Simulation summary

We ran PET-OMat-S (machine-learned potential) on Al3NAs2 [#156] and found that its E_form is -0.42 eV atom⁻¹.

We ran BLYP on Sn2Pb4S3Se3 [#8] (remark: doubtful: it includes the strain energy of another functional's geometry) and found that its E_form is -0.56 eV atom⁻¹.

When Pt5Ru2Al7 [Cmmm] is calculated with PBEsol, the E_form is -0.90 eV atom⁻¹.

When CoTeCl [#12] is calculated with r²SCAN+rVV10, the E_form is -0.52 eV atom⁻¹.

We ran rev-vdW-DF2 on CrTe5 [#63] (remark: doubtful: it includes the strain energy of another functional's geometry) and found that its E_form is 0.07 eV atom⁻¹.

When ZnPb2SSe2 [#36] is calculated with PET-MAD-S 1.6 (machine-learned potential), the E_form is -0.71 eV atom⁻¹.

When Sr3PSb [#59] is calculated with HSE06, the E_form is -1.17 eV atom⁻¹.

We ran r²SCAN+rVV10 on Pd2Zr2La [#139] (remark: doubtful: it includes the strain energy of another functional's geometry) and found that its E_form is -0.48 eV atom⁻¹.

We ran HSE06 on Cr3NbHf2N6 [P3m1] (remark: doubtful: it includes the strain energy of another functional's geometry) and found that its E_form is -1.16 eV atom⁻¹.

We ran PET-MAD-S 1.6+D3(BJ) (machine-learned potential) on Bi4As4Se8TeS3 [#6] and found that its E_form is -0.25 eV atom⁻¹.

We ran PBEsol on Ga3Zn3Ag2 [#155] and found that its E_form is -0.02 eV atom⁻¹.

When SnIn2Au2Sb [#160] is calculated with PBEsol, the E_form is -0.15 eV atom⁻¹.